Computed values

Re_4/ML-MoS$_{2}$ (ML = monolayer), lowest-energy 3D or upright configuration by r²SCAN+rVV10 -> shortest intracluster Re–Re distance 2.36 Å, minimum distance to surface S atoms 2.22 Å, overall charge state of the cluster from Bader charge analysis 1.53 e, m$_{s}$ of the cluster (Hirshfeld, net) 0.0 μ_B, energy to detach the cluster from the support with its shape held frozen (positive if bound) 7.71 eV
Re2 on θ-TaN(0001) terminated by a full NH layer in place of the next N, most favorable lying-down configuration by GGA-PBEsol (remark: an idealized termination; the flat form isn't level) -> shortest intracluster Re–Re distance 2.21 Å, minimum distance to surface N atoms 1.91 Å, overall charge state of the cluster from Bader charge analysis 0.88 e, m$_{s}$ of the cluster (Hirshfeld, net) 0.9 μ_B, energy to detach the cluster from the support with its shape held frozen (positive if bound) 4.01 eV